First-principles data

OH-terminated α-cristobalite SiO₂(101) with 4.9 single Si-OH groups per nm², band of the bend of OH bonded to Si (2 modes per cell) at the reacting site after the step O-MoCl4* + H2O → O-MoCl3(OH)* + HCl (earlier: MoCl5 binds at O-H and loses Cl as HCl), slab model with a cell area of 1.6 nm² by r2SCAN+rVV10 (remark: the product may have lower forms) → share of the named motion in the band 56 %
otherwise H-covered Si(001)-2×1, band of the skeletal bend at B bonded to two Cl and Si (mixed with the skeletal bend at Si bonded to B and three Si; motion of the slab's own bonds; one mode per cell) at the reacting site after the step BCl3(g) → BCl2* + Cl* (at the two atoms of one dimer (bare Si and bare Si)), 2.4 nm² cell by r2SCAN+rVV10 (remark: the product may have lower forms) → share of the named motion in the band 36 %
hydroxylated m-HfO₂(-111) with 2.3 terminal and 2.3 bridging OH groups per nm², band of the antisymmetric Hf-O stretch of O bonded to three Hf (mixed with the antisymmetric Hf-O stretch of O bonded to two Hf; skeletal bend at Hf bonded to seven O; one mode per cell) at the reacting site before the step (O)2HfCl2* + H2O → (O)2HfCl(OH)* + HCl (earlier: HfCl4 binds at O-H and loses Cl as HCl, then the grafted group loses Cl as HCl to another O-H), slab model with a cell area of 1.3 nm² by r2SCAN+rVV10 (remark: less sure, as it couples to atoms that were held) → share of the named motion in the band 46 %
hydroxylated α-Al₂O₃(0001) (15.3 bridging OH/nm²), band of the Al-O stretch of OH bonded to two Al (the lower in wavenumber of 2 such; 2 modes per cell) at the reacting site after the step O-H* + MoOCl4 → O-MoOCl3* + HCl, slab model with a cell area of 1.4 nm² by r2SCAN+rVV10 (remark: the product may have lower forms; less sure, as it couples to atoms that were held) → share of the named motion in the band 47 %
β-Si₃N₄(0001) with 6.0 NH₂/nm² and 6.0 NH/nm², band of the rock of NH2 bonded to Si (mixed with the Si-N stretch of NH2 bonded to Si; motion of the slab's own bonds; the higher in wavenumber of 2 such; 6 modes per cell) at the reacting site after the step N-MoF5* + NH3 → N-MoF4(NH2)* + HF (earlier: MoF6 binds at N-H and loses F as HF; one surface proton had also moved), slab model with a cell area of 1.5 nm² by r2SCAN+rVV10 (remark: the product may have lower forms; less sure, as it couples to atoms that were held) → share of the named motion in the band 73 %